compound & case & theory & remark & ΔE_B(Ga 1s, initial state) with respect to the pristine-film Ga average [eV] & change in the atom's initial-state Ga 1s binding energy on introducing the defect [eV] \\
\hline
amorphous InGaZnO4 (cooled at 270 K/ps) & Ga atom (neighbours O at 1.86, 1.90, 1.95 and 1.99 Å; H at 1.72 Å; nearest metal Ga at 3.00 Å; 1.72 Å from the defect) at an O vacancy holding two H (charge +2; as one H on metal and a hydroxyl; the missing O was bonded to 2 In and 2 Ga; nearest metals Ga at 1.8 Å, In at 2.0 Å, Ga at 2.4 Å, In at 2.6 Å and In at 3.7 Å) & DFT (r2SCAN) & not checked against measurements; a learned potential made the glass; without the cell's charged background, about 0.2 eV higher per unit of positive charge; with the core hole its sign may differ & 0.59 & 0.52 \\